First-principles data

formula  space group  system  functional  remark  result  experiment
InGa$_3$Al$_2$N$_6$  P3m1, No. 156  -  PET-OMAD-S (machine-learned potential)  -  lowest zone-centre optic mode frequency (negative when imaginary) 65.79 cm-1  -
WSSe  -  atomically thin sheet, biaxially strained in plane by -1%  GFN1-xTB (tight binding)  -  lowest zone-centre optic mode frequency (negative when imaginary) 214.6 cm-1  -
MgZn$_4$CoO$_6$  P3m1, No. 156  -  MACE-MPA-0 (machine-learned potential)  not the ground state  lowest zone-centre optic mode frequency (negative when imaginary) 52.52 cm-1  -
Sc$_3$AlO$_6$  R3, No. 146  -  DFT (PBEsol)  -  lowest zone-centre optic mode frequency (negative when imaginary) 216.6 cm-1  -
HfS$_2$  -  atomically thin sheet  PET-OMat-S+D3(BJ) (machine-learned potential)  -  lowest zone-centre optic mode frequency (negative when imaginary) 128.0 cm-1  -
TlY$_2$CuS$_4$  Cmcm, No. 63  -  DFT (PBEsol)  -  lowest zone-centre optic mode frequency (negative when imaginary) 24.43 cm-1  -
ZnO  -  under uniaxial strain of +1% in the [1$\bar{1}$00] direction  PW91  -  lowest zone-centre optic mode frequency (negative when imaginary) 103.0 cm-1  -
Cu3Au-type TaIr$_3$  -  -  DFT (PBE)  -  lowest zone-centre optic mode frequency (negative when imaginary) 121.3 cm-1  -
In$_8$P$_7$As  Cm, No. 8  -  PET-MAD-S 1.6 (machine-learned potential)  -  lowest zone-centre optic mode frequency (negative when imaginary) 50.95 cm-1  -
L12 Cu$_3$Au  -  -  PET-OMAD-S (machine-learned potential)  -  lowest zone-centre optic mode frequency (negative when imaginary) 116.3 cm-1  -
Si3Ge5  P-43m  +0.5% biaxial strain in the (001) plane  DFT (LDA)  -  lowest zone-centre optic mode frequency (negative when imaginary) 89.89 cm-1  -
RuAl  P-6m2  -  PET-OMat-S (machine-learned potential)  -  lowest zone-centre optic mode frequency (negative when imaginary) 221.9 cm-1  -
B$_4$N$_3$P  P$\bar{6}$m2, No. 187  -  PET-OMat-S+D3(BJ) (machine-learned potential)  -  lowest zone-centre optic mode frequency (negative when imaginary) -476.0 cm-1  -
elpasolite Cs$_2$LiYCl$_6$  Fm$\bar{3}$m, No. 225  uniaxially strained by -2.4% along [001], zero transverse strain  DFT (PBE)  -  lowest zone-centre optic mode frequency (negative when imaginary) 39.74 cm-1; average high-frequency dielectric constant 2.923; long-wavelength index of refraction (isotropic average) 1.710; birefringence Δn (n$_e$ − n$_o$) 0.000  unstrained Cs2LiYCl6 (Fm-3m): refractive index 1.81 (at 305 nm)
chalcopyrite CuGaSe$_2$  -  under uniaxial strain of +1% in the [001] direction  PET-OMAD-S+D3(BJ) (machine-learned potential)  -  lowest zone-centre optic mode frequency (negative when imaginary) 54.51 cm-1  -
LuCu$_2$Tl  Fm$\bar{3}$m, No. 225  -  PET-OMAD-S (machine-learned potential)  -  lowest zone-centre optic mode frequency (negative when imaginary) 104.3 cm-1  -
PbMg$_2$Se$_3$  P$\bar{3}$m1, No. 164  -  DFT (PBE)  -  lowest zone-centre optic mode frequency (negative when imaginary) 55.29 cm-1  -
TaNbP2  Imm2  -  PET-OMat-S (machine-learned potential)  -  lowest zone-centre optic mode frequency (negative when imaginary) 59.42 cm-1  -
BP  Fmm2, No. 42  -  GFN1-xTB (tight binding)  -  lowest zone-centre optic mode frequency (negative when imaginary) -244.3 cm-1  -
dolomite CaMgC$_2$O$_6$  -  -3.6% equibiaxial strain in (0001), other strain components zero  DFT (PBEsol)  -  lowest zone-centre optic mode frequency (negative when imaginary) 112.9 cm-1; average high-frequency dielectric constant 2.864; long-wavelength index of refraction (isotropic average) 1.692; birefringence Δn (n$_e$ − n$_o$) -0.179  unstrained CaMgC2O6 (dolomite, R-3): refractive index 1.61 (powder, mean index), size of the birefringence 0.179 (single crystal, at 589 nm, maximum birefringence)
Ti$_2$W$_2$VN$_5$  I4mm, No. 107  -  PET-OMat-S (machine-learned potential)  -  lowest zone-centre optic mode frequency (negative when imaginary) -94.57 cm-1  -
ScInN$_2$  P4/mmm, No. 123  under uniaxial strain of +1.5% in the [001] direction  MS2  -  lowest zone-centre optic mode frequency (negative when imaginary) 167.3 cm-1  -
In$_2$AlAs$_3$  I$\bar{4}$m2, No. 119  -  DFT (PBEsol)  -  lowest zone-centre optic mode frequency (negative when imaginary) 44.15 cm-1  -
HgTe  P3221  at 1 GPa  DFT (PBEsol)  -  lowest zone-centre optic mode frequency (negative when imaginary) 24.38 cm-1  -